Formula & Case & experiment & Functional & Remark & Result \\
\hline
RuB$_{2}$/AlGaSb$_{2}$(110) metal-semiconductor junction & - & - & DFT-r2SCAN & - & interface energy 1.03 J/m² \\
crystalline Al$_{3}$Re in contact with amorphous HfO$_{2}$, with 4.5 O/nm² at the interface & - & - & r2SCAN with HSE06 band edges & a learned potential made the glass; doubtful & hole barrier 4.296 eV \\
crystalline MoZr on amorphous ZrO2 with 4.5 O/nm² between them & - & - & DFT-r2SCAN & a learned potential made the glass & work function of the parted electrode 4.076 eV; unrelaxed work of separation 3.834 J/m² \\
PdSi/Ga$_{2}$AsSb(001) metal-semiconductor junction & - & - & r2SCAN with HSE06 band edges & this method failed a lab check: a barrier's change between two contacts on one III–V crystal; this method failed a lab check: a barrier's change between two nitrides or other such compounds on Si or Ge & electron barrier 0.16 eV; hole barrier 0.25 eV \\
I-42d AgGaSe2(101) on F-43m AlSb(110) & - & - & r2SCAN+rVV10 with HSE06 band edges & - & valence offset (film less substrate) -0.54 eV; conduction offset (film less substrate) -0.70 eV \\
P4$_{2}$/mnm IrO$_{2}$(110) on top of Fm-3m Al(100) & - & - & r2SCAN+rVV10 & - & work of separation 3.73 J/m²; shortest distance across 1.78 Å; contact potential 1.67 eV \\
substitutional Ge on the Si site at the type-A CoSi$_{2}$/Si(111) interface & 0.65×10¹⁴/cm² & - & DFT-r2SCAN & the contact is strongly strained; an idealized interface; this method failed its lab check & segregation energy (from the interior of Si) -0.01 eV; segregation energy (from the interior of CoSi2) -0.65 eV \\
Sc in place of Co at the interface of CoSi2(001) on Si(001), with half a plane of Co & 1.69×10¹⁴ per cm² & - & DFT-r2SCAN & another sort of site lies lower; a lone dopant may differ; an idealized interface; this method failed its lab check & shift of the electron barrier (doped less clean) -0.43 eV \\
interface of LaAl$_{0.75}$Sc$_{0.25}$O$_{3}$ with Ba$_{0.5}$Sr$_{0.5}$Hf$_{0.25}$Ti$_{0.75}$O$_{3}$ on a (001) K$_{0.5}$Na$_{0.5}$NbO$_{3}$ substrate & - & - & a dielectric-dependent hybrid + spin-orbit coupling & this method failed a lab check: barrier for electrons & electron barrier from the first layer into the second -2.365 eV \\
P6$_{3}$/mmc Hf(0001) on top of I4/mmm Ba$_{2}$SnO$_{4}$(001) & - & - & r2SCAN+rVV10 & this method failed a lab check: work of separation & work of separation 1.11 J/m² \\
GaN with an amorphous Si$_{0.9}$Ba$_{0.1}$O$_{1.9}$ overlayer & - & - & r2SCAN with hybrid band edges & a learned potential made the glass; this method failed a lab check: barrier for electrons & electron barrier 3.676 eV \\
P-3m1 PtS$_{2}$(0001) on top of R-3 ScCl$_{3}$(0001) & - & - & r2SCAN+rVV10 & - & work of separation 0.25 J/m²; shortest distance across 3.60 Å; interface dipole 0.17 eV \\
Si with an amorphous LaScO$_{3}$ overlayer & - & - & DFT-r2SCAN & a learned potential made the glass; this method failed its lab check & insulator density 5.050 g/cm³; insulator's optical permittivity 4.164 \\
Fdd2 Y3Ge5(001) on Pnma LaYO3(100) & - & - & r2SCAN+rVV10 & this method failed a lab check: work of separation & work of separation 1.03 J/m² \\
Fd-3m Si(110) on top of F-43m InSb(110) & - & - & r2SCAN+rVV10 & - & work of separation 1.67 J/m²; shortest distance across 2.53 Å; interface dipole 0.84 eV \\
F-43m InP(110) on I-42d CuAlTe2(110) & - & - & r2SCAN+rVV10 with HSE06 band edges & this method missed its lab check & conduction offset (film less substrate) -1.14 eV \\
In0.875Al0.125As0.25P0.75/In0.5625Al0.375Ga0.0625As0.625P0.375 on InP(001) & - & - & HSE06 + spin-orbit coupling & - & electron barrier from the first layer into the second 0.159 eV; hole barrier from the first layer into the second -0.057 eV; calculated first layer's gap 1.354 eV; calculated second layer's gap 1.456 eV \\
HfZn2 on GaP(001) & - & - & r2SCAN with HSE06 band edges & this method failed its lab check & electron barrier 0.90 eV; hole barrier 1.34 eV \\
Ti3Rh5 on Ge(111) & - & - & r2SCAN with HSE06 band edges & this method failed its lab check & electron barrier 0.65 eV; hole barrier 0.00 eV \\
Fm-3m Ni(111) on top of P6$_{3}$/mmc InGaO$_{3}$(0001) & - & - & r2SCAN+rVV10 & - & shortest distance across 1.85 Å; interface dipole -0.95 eV \\
Pd/α-Ga$_{2}$O$_{3}$(11-20) metal-semiconductor junction & - & Pd on Ga2O3 (β): Schottky barrier for electrons 1.28 eV (single crystal, (010) face, 300 K, C-V) & r2SCAN with HSE06 band edges & this method failed its lab check & electron barrier 1.31 eV; hole barrier 3.32 eV \\
P6$_{3}$mc AlN(11-20)/Pmc2$_{1}$ AlInN$_{2}$(010) [wurtzite (10-10)] heterojunction & - & - & r2SCAN+rVV10 with HSE06 band edges & - & valence offset (film less substrate) -0.93 eV; conduction offset (film less substrate) 2.20 eV \\
Cr$_{3}$Hf in contact with amorphous ZrO$_{2}$ & - & - & DFT-r2SCAN & a learned potential made the glass; this method failed a lab check: effective work function on HfO₂ & effective work function 3.838 eV \\
P6$_{3}$/mmc NiAs(10-10) on top of Fddd RuGa$_{2}$(111) & - & - & r2SCAN+rVV10 & this method failed a lab check: work of separation & work of separation 2.23 J/m² \\